Simulation summary

Crystal	Space group	Case	Functional	Remark	Result
InAuS2	P63/mmc	free carriers (electrons)	r2SCAN + SOC	-	thermoelectric power at 600 K and a carrier density of 1e+18 cm⁻³ -440 uV/K; thermoelectric power at 600 K and a carrier density of 1e+19 cm⁻³ -258 uV/K; thermoelectric power at 600 K and a carrier density of 1e+20 cm⁻³ -138 uV/K
tantalum trisulfide	P21/m	p-type conduction	HSE06 + SOC	-	thermoelectric power at 600 K and a carrier density of 1e+18 cm⁻³ 132 uV/K; thermoelectric power at 600 K and a carrier density of 1e+19 cm⁻³ 472 uV/K; thermoelectric power at 600 K and a carrier density of 1e+20 cm⁻³ 301 uV/K; thermoelectric power at 600 K and a carrier density of 1e+21 cm⁻³ 110 uV/K
SnSr3Se4	Pmm2	free carriers (electrons)	HSE06 + SOC	-	thermoelectric power at 600 K and a carrier density of 1e+18 cm⁻³ -451 uV/K; thermoelectric power at 600 K and a carrier density of 1e+19 cm⁻³ -255 uV/K; thermoelectric power at 600 K and a carrier density of 1e+20 cm⁻³ -81 uV/K
SnSO4	Pnma	electrons	r2SCAN + SOC	-	thermoelectric power at 600 K and a carrier density of 1e+18 cm⁻³ -653 uV/K; thermoelectric power at 600 K and a carrier density of 1e+19 cm⁻³ -455 uV/K; thermoelectric power at 600 K and a carrier density of 1e+20 cm⁻³ -262 uV/K; thermoelectric power at 600 K and a carrier density of 1e+21 cm⁻³ -108 uV/K
inverse perovskite Ba3SiO	-	p-type conduction	r2SCAN + SOC	The undoped crystal's own electrons and holes change the coefficient by 10 μV/K or more up to 10¹⁹ per cm³ at 600 K and up to 10²⁰ at 900 K, and the second set's often at heavier doping and lower temperature too. Those values, of which some even have their sign reversed, hang on the gap, and on giving electrons and holes the same relaxation time. r2SCAN usually makes a gap too narrow. HSE06 gives these bands a gap of 0.60 eV	thermoelectric power at 600 K and a carrier density of 1e+18 cm⁻³ 140 uV/K; thermoelectric power at 600 K and a carrier density of 1e+19 cm⁻³ 448 uV/K; thermoelectric power at 600 K and a carrier density of 1e+20 cm⁻³ 283 uV/K; thermoelectric power at 600 K and a carrier density of 1e+21 cm⁻³ 111 uV/K
ordered Cd0.5Zn0.5O	P-4m2	free carriers (electrons)	r2SCAN + SOC	The undoped crystal's own electrons and holes change the coefficient by 10 μV/K or more up to 10¹⁸ per cm³ at 600 K and up to 10¹⁹ at 900 K, and the second set's often at heavier doping and lower temperature too. Those values hang on the gap, and on giving electrons and holes the same relaxation time. r2SCAN usually makes a gap too narrow. HSE06 gives these bands a gap of 1.44 eV	thermoelectric power at 600 K and a carrier density of 1e+18 cm⁻³ -246 uV/K; thermoelectric power at 600 K and a carrier density of 1e+19 cm⁻³ -137 uV/K; thermoelectric power at 600 K and a carrier density of 1e+20 cm⁻³ -51 uV/K
α-titanium nitride bromide	Pmmn	free carriers (electrons)	r2SCAN + SOC	The undoped crystal's own electrons and holes change the coefficient by 10 μV/K or more up to 10¹⁸ per cm³ at 900 K, and the second set's often at heavier doping and lower temperature too. Those values hang on the gap, and on giving electrons and holes the same relaxation time. r2SCAN usually makes a gap too narrow. HSE06 gives these bands a gap of 1.61 eV	thermoelectric power at 600 K and a carrier density of 1e+18 cm⁻³ -538 uV/K; thermoelectric power at 600 K and a carrier density of 1e+19 cm⁻³ -340 uV/K; thermoelectric power at 600 K and a carrier density of 1e+20 cm⁻³ -146 uV/K; thermoelectric power at 600 K and a carrier density of 1e+21 cm⁻³ -23 uV/K
Ba2TiGe2O8	P4bm	holes	r2SCAN + SOC	-	thermoelectric power at 600 K and a carrier density of 1e+18 cm⁻³ 804 uV/K; thermoelectric power at 600 K and a carrier density of 1e+19 cm⁻³ 605 uV/K; thermoelectric power at 600 K and a carrier density of 1e+20 cm⁻³ 406 uV/K; thermoelectric power at 600 K and a carrier density of 1e+21 cm⁻³ 204 uV/K
RuCa2H6	Fm-3m	free carriers (electrons)	r2SCAN + SOC	-	thermoelectric power at 600 K and a carrier density of 1e+18 cm⁻³ -634 uV/K; thermoelectric power at 600 K and a carrier density of 1e+19 cm⁻³ -436 uV/K; thermoelectric power at 600 K and a carrier density of 1e+20 cm⁻³ -243 uV/K; thermoelectric power at 600 K and a carrier density of 1e+21 cm⁻³ -87 uV/K
silver selenite	P21/c	free carriers (electrons)	HSE06 + SOC	-	thermoelectric power at 600 K and a carrier density of 1e+18 cm⁻³ -575 uV/K; thermoelectric power at 600 K and a carrier density of 1e+19 cm⁻³ -378 uV/K; thermoelectric power at 600 K and a carrier density of 1e+20 cm⁻³ -191 uV/K; thermoelectric power at 600 K and a carrier density of 1e+21 cm⁻³ -50 uV/K
ordered CdTe0.5Se0.5	R3m	p-type conduction	HSE06 + SOC	-	thermoelectric power at 600 K and a carrier density of 1e+18 cm⁻³ 498 uV/K; thermoelectric power at 600 K and a carrier density of 1e+19 cm⁻³ 305 uV/K; thermoelectric power at 600 K and a carrier density of 1e+20 cm⁻³ 142 uV/K; thermoelectric power at 600 K and a carrier density of 1e+21 cm⁻³ 49 uV/K
Bi4La2O9	C2	p-type conduction	r2SCAN + SOC	-	thermoelectric power at 600 K and a carrier density of 1e+18 cm⁻³ 696 uV/K; thermoelectric power at 600 K and a carrier density of 1e+19 cm⁻³ 497 uV/K; thermoelectric power at 600 K and a carrier density of 1e+20 cm⁻³ 299 uV/K; thermoelectric power at 600 K and a carrier density of 1e+21 cm⁻³ 94 uV/K
ordered Sc0.25Al0.75N	Cm	p-type conduction	r2SCAN + SOC	-	thermoelectric power at 600 K and a carrier density of 1e+18 cm⁻³ 829 uV/K; thermoelectric power at 600 K and a carrier density of 1e+19 cm⁻³ 631 uV/K; thermoelectric power at 600 K and a carrier density of 1e+20 cm⁻³ 433 uV/K; thermoelectric power at 600 K and a carrier density of 1e+21 cm⁻³ 238 uV/K
YCd4O(BO3)3	Cm	electrons	HSE06 + SOC	-	thermoelectric power at 600 K and a carrier density of 1e+18 cm⁻³ -467 uV/K; thermoelectric power at 600 K and a carrier density of 1e+19 cm⁻³ -272 uV/K; thermoelectric power at 600 K and a carrier density of 1e+20 cm⁻³ -106 uV/K
BiBaSe2F	P4/nmm	free carriers (electrons)	r2SCAN + SOC	The undoped crystal's own electrons and holes change the coefficient by 10 μV/K or more up to 10¹⁹ per cm³ at 600 K and up to 10¹⁹ at 900 K, and the second set's often at heavier doping and lower temperature too. Those values hang on the gap, and on giving electrons and holes the same relaxation time. r2SCAN usually makes a gap too narrow. HSE06 gives these bands a gap of 0.54 eV	thermoelectric power at 600 K and a carrier density of 1e+18 cm⁻³ -321 uV/K; thermoelectric power at 600 K and a carrier density of 1e+19 cm⁻³ -311 uV/K; thermoelectric power at 600 K and a carrier density of 1e+20 cm⁻³ -136 uV/K; thermoelectric power at 600 K and a carrier density of 1e+21 cm⁻³ -48 uV/K
Ca2NI	P63/mmc	p-type conduction	r2SCAN + SOC	-	thermoelectric power at 600 K and a carrier density of 1e+18 cm⁻³ 719 uV/K; thermoelectric power at 600 K and a carrier density of 1e+19 cm⁻³ 522 uV/K; thermoelectric power at 600 K and a carrier density of 1e+20 cm⁻³ 335 uV/K; thermoelectric power at 600 K and a carrier density of 1e+21 cm⁻³ 194 uV/K
Tl2Sr(SeO4)2	R-3m	electrons	r2SCAN + SOC	-	thermoelectric power at 600 K and a carrier density of 1e+18 cm⁻³ -579 uV/K; thermoelectric power at 600 K and a carrier density of 1e+19 cm⁻³ -382 uV/K; thermoelectric power at 600 K and a carrier density of 1e+20 cm⁻³ -195 uV/K; thermoelectric power at 600 K and a carrier density of 1e+21 cm⁻³ -83 uV/K
SmMgTl	P-62m	electrons	HSE06	-	thermoelectric power at 600 K and a carrier density of 1e+18 cm⁻³ -23 uV/K; thermoelectric power at 600 K and a carrier density of 1e+19 cm⁻³ -23 uV/K; thermoelectric power at 600 K and a carrier density of 1e+20 cm⁻³ -26 uV/K; thermoelectric power at 600 K and a carrier density of 1e+21 cm⁻³ -39 uV/K
thortveitite-type magnesium pyroarsenate	C2/m	free carriers (electrons)	r2SCAN + SOC	-	thermoelectric power at 600 K and a carrier density of 1e+18 cm⁻³ -474 uV/K; thermoelectric power at 600 K and a carrier density of 1e+19 cm⁻³ -279 uV/K; thermoelectric power at 600 K and a carrier density of 1e+20 cm⁻³ -110 uV/K
BeAg2SiS4	I-4	free carriers (electrons)	r2SCAN + SOC	-	thermoelectric power at 600 K and a carrier density of 1e+18 cm⁻³ -432 uV/K; thermoelectric power at 600 K and a carrier density of 1e+19 cm⁻³ -244 uV/K; thermoelectric power at 600 K and a carrier density of 1e+20 cm⁻³ -116 uV/K
InPt2Hf2Sb	I-42d	p-type conduction	r2SCAN + SOC	The undoped crystal's own electrons and holes change the coefficient by 10 μV/K or more up to 10¹⁸ per cm³ at 900 K, and the second set's often at heavier doping and lower temperature too. Those values hang on the gap, and on giving electrons and holes the same relaxation time. HSE06 gives these bands a gap of 1.10 eV	thermoelectric power at 600 K and a carrier density of 1e+18 cm⁻³ 628 uV/K; thermoelectric power at 600 K and a carrier density of 1e+19 cm⁻³ 431 uV/K; thermoelectric power at 600 K and a carrier density of 1e+20 cm⁻³ 238 uV/K; thermoelectric power at 600 K and a carrier density of 1e+21 cm⁻³ 83 uV/K
brushite CaHPO4·2H2O	-	free carriers (electrons)	HSE06 + SOC	-	thermoelectric power at 600 K and a carrier density of 1e+18 cm⁻³ -494 uV/K; thermoelectric power at 600 K and a carrier density of 1e+19 cm⁻³ -299 uV/K; thermoelectric power at 600 K and a carrier density of 1e+20 cm⁻³ -125 uV/K
AgPN2	I-42d	electrons	r2SCAN + SOC	-	thermoelectric power at 600 K and a carrier density of 1e+18 cm⁻³ -489 uV/K; thermoelectric power at 600 K and a carrier density of 1e+19 cm⁻³ -294 uV/K; thermoelectric power at 600 K and a carrier density of 1e+20 cm⁻³ -122 uV/K
Cu2BaP4	Fddd	p-type conduction	HSE06 + SOC	-	thermoelectric power at 600 K and a carrier density of 1e+18 cm⁻³ -2 uV/K; thermoelectric power at 600 K and a carrier density of 1e+19 cm⁻³ 1 uV/K; thermoelectric power at 600 K and a carrier density of 1e+20 cm⁻³ 25 uV/K; thermoelectric power at 600 K and a carrier density of 1e+21 cm⁻³ 56 uV/K
MoZrO5	C2/c	p-type conduction	HSE06 + SOC	-	thermoelectric power at 600 K and a carrier density of 1e+18 cm⁻³ 721 uV/K; thermoelectric power at 600 K and a carrier density of 1e+19 cm⁻³ 522 uV/K; thermoelectric power at 600 K and a carrier density of 1e+20 cm⁻³ 323 uV/K; thermoelectric power at 600 K and a carrier density of 1e+21 cm⁻³ 111 uV/K
La2NSeF	C2/m	free carriers (electrons)	r2SCAN + SOC	-	thermoelectric power at 600 K and a carrier density of 1e+18 cm⁻³ -661 uV/K; thermoelectric power at 600 K and a carrier density of 1e+19 cm⁻³ -464 uV/K; thermoelectric power at 600 K and a carrier density of 1e+20 cm⁻³ -270 uV/K; thermoelectric power at 600 K and a carrier density of 1e+21 cm⁻³ -105 uV/K
ZnSrAsF	P4/nmm	p-type conduction	r2SCAN + SOC	The undoped crystal's own electrons and holes change the coefficient by 10 μV/K or more up to 10¹⁸ per cm³ at 900 K, and the second set's often at heavier doping and lower temperature too. Those values hang on the gap, and on giving electrons and holes the same relaxation time. r2SCAN usually makes a gap too narrow. HSE06 gives these bands a gap of 1.42 eV	thermoelectric power at 600 K and a carrier density of 1e+18 cm⁻³ 646 uV/K; thermoelectric power at 600 K and a carrier density of 1e+19 cm⁻³ 449 uV/K; thermoelectric power at 600 K and a carrier density of 1e+20 cm⁻³ 260 uV/K; thermoelectric power at 600 K and a carrier density of 1e+21 cm⁻³ 95 uV/K
Sc2Se3	C2/m	holes	HSE06 + SOC	-	thermoelectric power at 600 K and a carrier density of 1e+18 cm⁻³ 533 uV/K; thermoelectric power at 600 K and a carrier density of 1e+19 cm⁻³ 337 uV/K; thermoelectric power at 600 K and a carrier density of 1e+20 cm⁻³ 156 uV/K; thermoelectric power at 600 K and a carrier density of 1e+21 cm⁻³ 52 uV/K
Al5O6(BO3)	Cmc21	holes	HSE06 + SOC	The holes are so heavy that they may hop rather than move in bands, which the calculation assumes	thermoelectric power at 600 K and a carrier density of 1e+18 cm⁻³ 802 uV/K; thermoelectric power at 600 K and a carrier density of 1e+19 cm⁻³ 604 uV/K; thermoelectric power at 600 K and a carrier density of 1e+20 cm⁻³ 405 uV/K; thermoelectric power at 600 K and a carrier density of 1e+21 cm⁻³ 202 uV/K
MoLa2O6	I41/acd	free carriers (electrons)	HSE06 + SOC	-	thermoelectric power at 600 K and a carrier density of 1e+18 cm⁻³ -720 uV/K; thermoelectric power at 600 K and a carrier density of 1e+19 cm⁻³ -522 uV/K; thermoelectric power at 600 K and a carrier density of 1e+20 cm⁻³ -324 uV/K; thermoelectric power at 600 K and a carrier density of 1e+21 cm⁻³ -130 uV/K
Sn2BaO3	C2/c	free carriers (electrons)	HSE06 + SOC	-	thermoelectric power at 600 K and a carrier density of 1e+18 cm⁻³ -638 uV/K; thermoelectric power at 600 K and a carrier density of 1e+19 cm⁻³ -439 uV/K; thermoelectric power at 600 K and a carrier density of 1e+20 cm⁻³ -241 uV/K; thermoelectric power at 600 K and a carrier density of 1e+21 cm⁻³ -61 uV/K
albite (AlNaSi3O8)	-	free carriers (electrons)	r2SCAN + SOC	-	thermoelectric power at 600 K and a carrier density of 1e+18 cm⁻³ -493 uV/K; thermoelectric power at 600 K and a carrier density of 1e+19 cm⁻³ -297 uV/K; thermoelectric power at 600 K and a carrier density of 1e+20 cm⁻³ -122 uV/K